DFT results

## Cu on In's site with added H near the interface of amorphous HfO2 on amorphous In2O3, 3.2 Å into the amorphous In2O3 from interface 1
HSE06 results
remark: one site in one model; includes a wider rearrangement of the stack; not checked against measurements
H binding energy relative to interstitial H 4.9 Å into a-In₂O₃, positive if bound, EF at the VBM of a-In₂O₃: -0.60 eV